Q: What does r²SCAN+U give for VTiPb2O6 (space group Pmm2)?
A: The rigidity modulus is 46 GPa and the tensile modulus is 114 GPa.

Task: estimate the DFT-r2SCAN result for V2Ni3Be (space group P63/mmc).
Answer: rigidity modulus 108 GPa and tensile modulus 274 GPa

Task: estimate the DFT-r2SCAN result for V2ScB4C (space group P63/mmc) (no spin).
Answer: rigidity modulus 221 GPa and tensile modulus 512 GPa

Q: What does DFT-r2SCAN give for Ni4CaSi2 (space group I4/mcm)?
A: The rigidity modulus is 43.8 GPa and the tensile modulus is 120 GPa.

Q: What does DFT-r2SCAN give for Os2LaB2 (space group Fddd)?
A: The rigidity modulus is 66 GPa and the tensile modulus is 179 GPa.

Q: What does DFT-r2SCAN give for CuScGe (space group P-62m)?
A: The rigidity modulus is 75.3 GPa and the tensile modulus is 185 GPa.

Task: estimate the r²SCAN+rVV10 result for Ag2BaS2 (space group P-3m1).
Answer: rigidity modulus 20 GPa and tensile modulus 53 GPa

Task: estimate the DFT-r2SCAN result for Gd2O2Se (space group I4/mmm).
Answer: rigidity modulus 31 GPa and tensile modulus 82 GPa

Q: What does r²SCAN+rVV10 give for Cu2GaSe2I (space group I-4m2)?
A: The rigidity modulus is 25 GPa and the tensile modulus is 65 GPa.

Q: What does DFT-r2SCAN give for pyrite-type Ir3Te8 (space group R-3)?
A: The rigidity modulus is 55.4 GPa and the tensile modulus is 133 GPa.

Q: What does DFT-PBE give for Ni2PSe (space group P-6m2)?
A: The rigidity modulus is 37 GPa and the tensile modulus is 103 GPa.

Task: estimate the DFT-r2SCAN result for PdRuTc2 (space group P63/mmc).
Answer: rigidity modulus 113 GPa and tensile modulus 299 GPa

Q: What does r²SCAN+rVV10 give for CuLuGeSe4 (space group Imma)?
A: The rigidity modulus is 21.3 GPa and the tensile modulus is 57.8 GPa.

Q: What does DFT-r2SCAN give for Co3Al2Si2 (space group Cmmm)?
A: The rigidity modulus is 108 GPa and the tensile modulus is 274 GPa.

Task: estimate the DFT-r2SCAN result for Pa2CrBaCN4 (space group Immm).
Answer: rigidity modulus 102 GPa and tensile modulus 256 GPa

Q: What does DFT-r2SCAN give for Pt3Ca2O8 (space group R-3m)?
A: The rigidity modulus is 47 GPa and the tensile modulus is 126 GPa.

Q: What does r²SCAN+U give for FeB2O4 (space group R-3)?
A: The rigidity modulus is 90 GPa and the tensile modulus is 238 GPa.

Q: What does r²SCAN+rVV10 give for CsSb(PO4)2 (space group P-3)?
A: The rigidity modulus is 31 GPa and the tensile modulus is 72 GPa.

Task: estimate the DFT-r2SCAN result for Cr3GdGe2 (space group P6/mmm).
Answer: rigidity modulus 73.1 GPa and tensile modulus 171 GPa

Task: estimate the r²SCAN+rVV10 result for Hg2CeF8 (space group I-42m).
Answer: rigidity modulus 13 GPa and tensile modulus 39 GPa

Task: estimate the DFT-r2SCAN result for Na2CN2 (space group C2/m).
Answer: rigidity modulus 24 GPa and tensile modulus 61 GPa

Q: What does DFT-r2SCAN give for CdLi2Ge (space group P63/mmc)?
A: The rigidity modulus is 28.9 GPa and the tensile modulus is 70 GPa.

Task: estimate the r²SCAN+rVV10 result for HoOCl (space group R-3m).
Answer: rigidity modulus 24 GPa and tensile modulus 60 GPa

Task: estimate the DFT-r2SCAN result for Ir2CsGe2 (space group I4/mmm).
Answer: rigidity modulus 27 GPa and tensile modulus 66 GPa

Task: estimate the DFT-r2SCAN result for Ru2NiZrB2 (space group Cmmm).
Answer: rigidity modulus 128 GPa and tensile modulus 330 GPa

Q: What does DFT-r2SCAN give for AlEu2SiO6 (space group P4/mmm)?
A: The rigidity modulus is 140 GPa and the tensile modulus is 347 GPa.

Q: What does r²SCAN+rVV10 give for InAg3Tl2Te4 (space group Pmn21)?
A: The rigidity modulus is 14 GPa and the tensile modulus is 36 GPa.

Task: estimate the r²SCAN+rVV10 result for cubic perovskite SnCsBr3.
Answer: rigidity modulus 10.8 GPa and tensile modulus 28 GPa

Task: estimate the r²SCAN+rVV10 result for Na2NiC2 (space group P-3m1).
Answer: rigidity modulus 24 GPa and tensile modulus 64 GPa

Q: What does DFT-r2SCAN give for Sc2C (space group R-3m)?
A: The rigidity modulus is 50 GPa and the tensile modulus is 126 GPa.

Q: What does DFT-r2SCAN give for Pd2NiMn3As3 (space group Amm2)?
A: The rigidity modulus is 31.6 GPa and the tensile modulus is 86.9 GPa.

Task: estimate the DFT-r2SCAN result for NiRe5 (space group P-62m).
Answer: rigidity modulus 146 GPa and tensile modulus 388 GPa